Simulation summary

We ran HSE06 on Cl substituting for Se (site 2 of 2) in MgZnSe2 (Pmc21) (1 in 16) (remark: doubtful: it includes the strain energy of another functional's geometry) and found that its substitutional energy is 1.50 eV.

When Tl substituting for In in Y5InGa2 (Fmmm) (1 in 4) is calculated with PET-OMAD-S (machine-learned potential), the substitutional energy is 0.12 eV.

We ran r2SCAN+D3(BJ)-ATM on Te_P (site 2 of 2) in MgP2 (Pna21) (1 of 16 replaced) and found that its substitutional energy is 1.25 eV.

We ran PBEsol on Sn_Al (site 1 of 3) in MgLa2Zn3Al4 (C222) (1 of 12 replaced) and found that its substitutional energy is -0.03 eV.

When Al_Si (next to 1 Ir, 7 Nb and 1 Si) in Nb2IrSi2 (C2/m) (1 of 12 replaced) is calculated with SCAN+rVV10 (remark: doubtful: it includes the strain energy of another functional's geometry), the substitutional energy is 0.58 eV.

When Li_Mg (4-fold site) in Mg3BN3 (P4/mmm) (1 of 24 replaced) is calculated with r2SCAN, the substitutional energy is 1.67 eV.

When I_S (site 2 of 2) in Sc6Ge2PS3 (P-1) (1 of 9 replaced) is calculated with PET-OMat-S (machine-learned potential), the substitutional energy is 2.64 eV.

We ran r2SCAN on I_Se (next to 4 Ca) in BaCa2MgSe4 (Cmcm) (1 of 16 replaced) and found that its substitutional energy is 1.37 eV.

When Ta_Sc in ScNi2Al2 (P4/nmm) (1 of 8 replaced) is calculated with PBEsol, the substitutional energy is 1.55 eV.

We ran PBEsol on Mn_V (site 1 of 2) in V3Cr5 (Cmmm) (1 of 12 replaced) and found that its substitutional energy is -0.11 eV.

We ran HSE06 on Tl_Al in Zr3In2Al (P4/mmm) (1 of 4 replaced) (remark: doubtful: it includes the strain energy of another functional's geometry) and found that its substitutional energy is 0.85 eV.

When Be_O in hexagonal perovskite BaNiO3 (1 of 18 replaced) is calculated with MS-PBEl (remark: doubtful: it includes the strain energy of another functional's geometry), the substitutional energy is 0.94 eV.